r2SCAN meta-GGA run on cubic GdAlF6 (#225) finished: calculated band gap Eg = 6.30 eV
HSE06 hybrid DFT run on orthorhombic Ca4N2S (#62) finished: calculated band gap Eg = 3.01 eV
HSE06 hybrid DFT run on orthorhombic sodium thiocyanate (NaSCN) (#62) finished: calculated band gap Eg = 5.34 eV
HSE06 hybrid DFT run on monoclinic potassium pyrosulfate (K2S2O7) (#15) finished: calculated band gap Eg = 7.50 eV
HSE06 hybrid DFT run on trigonal Ca2SF2 (#164) finished: calculated band gap Eg = 4.76 eV
r2SCAN+rVV10 run on tetragonal CdGaAlS4 (#82) finished: calculated band gap Eg = 3.00 eV
r2SCAN+rVV10 run on Cd5OS4 (I-4m2) finished: calculated band gap Eg = 1.17 eV
GW (G0W0@r2SCAN) run on palmierite-type Ba3Nb2O8 finished: calculated band gap Eg = 6.71 eV
HSE06 hybrid DFT run on cubic silicon tetrafluoride (SiF4) (#217) finished: calculated band gap Eg = 10.31 eV
r2SCAN meta-GGA run on tetragonal Sr2Ca2Sb2O (#139) finished: calculated band gap Eg = 1.21 eV
r2SCAN meta-GGA run on tetragonal Li5PS (#123) finished: calculated band gap Eg = 1.85 eV
HSE06 hybrid DFT run on trigonal Sr2Bi2S5 (#164) finished: calculated band gap Eg = 1.69 eV
HSE06 hybrid DFT run on triclinic (C4H6O4)(CH4ON2) (#2) finished: calculated band gap Eg = 4.78 eV
r2SCAN meta-GGA run on monoclinic ZrNb2C2 (#15) finished: calculated band gap Eg = 0.00 eV
HSE06 hybrid DFT run on La4MgMo2O12 (P-1) finished: calculated band gap Eg = 1.91 eV
HSE06 hybrid DFT run on cubic Rb2NaInF6 (#225) finished: calculated band gap Eg = 7.78 eV
HSE06 hybrid DFT run on indium arsenide (InAs) finished: calculated band gap Eg = 0.43 eV; vs experimental value: band gap = 0.36 eV (sphalerite, at Γ)
r2SCAN meta-GGA run on tetragonal ScCu2 (#139) finished: calculated band gap Eg = 0.00 eV
G0W0 with spin-orbit coupling run on thortveitite-type scandium pyrogermanate (#12) finished: calculated band gap Eg = 7.11 eV
HSE06 with spin-orbit coupling run on cubic Ga8SbAs7 (#216) finished: calculated band gap Eg = 0.84 eV
evGW0 run on orthorhombic C2H6Se2 (#43) finished: calculated band gap Eg = 4.74 eV
r2SCAN meta-GGA run on hexagonal Co3GaSn2 (#191) finished: calculated band gap Eg = 0.00 eV
r2SCAN meta-GGA run on rhombohedral Ca3SiO5 (R3m) finished: calculated band gap Eg = 3.82 eV
r2SCAN+rVV10 run on triclinic KNaS2O7 (#2) finished: calculated band gap Eg = 6.32 eV
r2SCAN meta-GGA run on hexagonal Gd5Pt3 (#193) finished: calculated band gap Eg = 0.00 eV
r2SCAN meta-GGA run on monoclinic La4IrO7 (#12) finished: calculated band gap Eg = 0.00 eV
HSE06 hybrid DFT run on tetragonal MgAl2GeN4 (#121) finished: calculated band gap Eg = 4.73 eV
HSE06 hybrid DFT run on Cu5Cr2O10 (P-1) finished: calculated band gap Eg = 1.54 eV
HSE06 hybrid DFT run on tetragonal copper aluminum ditelluride (CuAlTe2) (#122) finished: calculated band gap Eg = 2.20 eV; vs experimental value: band gap = 2.06 eV (chalcopyrite, 300 K)
HSE06+D3 run on SiSeS (P21/c) finished: calculated band gap Eg = 3.54 eV
HSE06 hybrid DFT run on tetragonal Ba2VSi2O8 (#100) finished: calculated band gap Eg = 4.13 eV
HSE06 hybrid DFT run on monoclinic iron arsenic sulfide (FeAsS) (#14) finished: calculated band gap Eg = 1.28 eV; vs experimental value: band gap = 0.78 eV